Simulation summary

According to DFT (PBEsol), SnGe2O6 (space group C2) (P1 order with 33% unlike pairs) (remark: doubtful: it includes the strain energy of another functional's geometry) has an energy relative to the C2 order with 67% unlike pairs of 7.625 meV/atom.